DFT (r2SCAN) gives Ag4IrNiAl6 [P4mm, No. 99] an electronic density of states near the Fermi level (within about 0.4 eV) of 0.299 states/eV per atom.
vdW-DF-cx predicts that Sc3IrRhPb [P4mm] has an electronic density of states near the Fermi level (within about 0.4 eV) of 0.573 states/eV per atom.
HISS gives W2Mo2NbCrC6 [Cm] (-1.2% biaxial strain in the (001) plane) an electronic density of states near the Fermi level (within about 0.4 eV) of 0.214 states/eV per atom, a strain energy of 8.109 meV per atom and an avg. in-plane stress (+ = tension) of -10.90 GPa.
DFT (PBEsol) predicts that TiHf2NbO8 [C222, No. 21] has an electronic density of states near the Fermi level (within about 0.4 eV) of 0.585 states/eV per atom, an electron spin polarization in an energy window around EF of 12.41 % and a maximum local spin moment of 0.123 μ_B.